DFT results

## NbO2 (P21/c)
DFT-r2SCAN results
bulk modulus: 230 GPa
experimental value: NbO2 (I41/a): bulk modulus = 235 GPa

## Rb2Li4O3 (I4/mmm)
optB86b-vdW results
magnetization M: 0.00 μ_B/atom

## AgInSe2 (R-3m)
r2SCAN+rVV10 results
density ρ: 7.13 g cm⁻³
formation energy with respect to competing phases: 23 meV/atom
atomisation energy per atom: 3.28 eV/atom
experimental value: AgInSe2 (I-42d): cohesive energy = 3.122 eV per atom (heat of atomization); AgInSe2 (chalcopyrite, I-42d): density = 5.81 g/cm³ (X-ray)

## La3NiInS7(10-10) surface (P63)
DFT-r2SCAN results
ionisation energy: 5.52 eV

## Na3Er2IrS6 (C2/m)
DFT-HSE06 results
remark: 4f levels left out
theoretical energy gap: 2.92 eV

## Ni5Zn8 (I-43m)
DFT (LDA) results
density ρ: 8.95 g cm⁻³
formation energy with respect to competing phases: 41 meV/atom
electronic DOS g(EF): 0.50 per eV per atom

## Cu6PtTe6 (P-31m)
r2SCAN+rVV10 results
volume: 21.6 Å3/atom

## MnAu3Sn4 (Cmce)
DFT-r2SCAN results
volume: 22.4 Å3/atom

## BaB4N5H (P21/c)
DFT-HSE06 results
theoretical energy gap: 3.76 eV

## CaIr2O6 (P-31m)
DFT-r2SCAN results
formation energy from the elements: -1.40 eV/atom

## CsBa4Ge3 (I4/mcm)
r2SCAN+rVV10 results
remark: the magnetic order is undecided
magnetization M: 0.04 μ_B/atom

## Ni3In2S2 (R-3m)
DFT-r2SCAN results
density ρ: 6.94 g cm⁻³
formation energy with respect to competing phases: -66 meV/atom
atomisation energy per atom: 4.01 eV/atom
electronic DOS g(EF): 0.42 per eV per atom

## RbTlLaYSe4 (P2/m)
r2SCAN+rVV10 results
hydrogenic acceptor binding energy: 32.8 meV
hydrogenic acceptor radius: 13.5 Å
total (electronic + ionic) dielectric constant ε0 for screening of a point charge: 16.6

## Na3C6(BH4) (P-3m1), ISPIN = 1
r2SCAN+rVV10 results
volume: 12.1 Å3/atom

## KTaN2 (I-42d)
DFT-r2SCAN results
bulk modulus: 60 GPa

## Ti4CrC5 (I4/m)
DFT-r2SCAN results
largest local moment: 1.71 μB
magnetization: 0.00 T
absolute DOS spin polarization at EF: 0.00 %
magnetic energy difference ΔE = E_other − EFM (lowest-energy other order): -58 meV per magnetic atom